First-principles data

## Li2TeIBr5 in Cm, +2% uniaxial strain along [100]
HSE06+D3 results
lowest optical phonon at the zone centre (negative if imaginary): 53.27 cm⁻¹

## HfTiZn in P4/nmm
DFT-PBEsol results
bulk modulus: 120 GPa

## RuSi2Ti2 in P4/mbm
DFT-PBEsol results
lowest optical phonon at the zone centre (negative if imaginary): 63.83 cm⁻¹

## AlN in Fm-3m, +2.4% biaxial strain in the (001) plane, other dimensions held
DFT-r2SCAN results
energy relative to the unstrained cell: 17.34 meV/atom
mean in-plane stress, positive in tension: 13.54 GPa

## InLuScZn in I4/mmm, -1.5% biaxial strain in the (110) plane
PET-MAD-S 1.6 (machine-learned potential) results
energy relative to the unstrained cell: 2.701 meV/atom
mean in-plane stress, positive in tension: -1.306 GPa

## Hf2In3Mg in P4/mmm
DFT-HSE06 results
computed band gap: 0.0 eV

## Br3ClRb4 in Pm-3m
DFT-r2SCAN results
computed smallest direct gap: 5.011 eV

## Fe2PSiY in I4mm
vdW-DF2 results
volume: 15 Å³/atom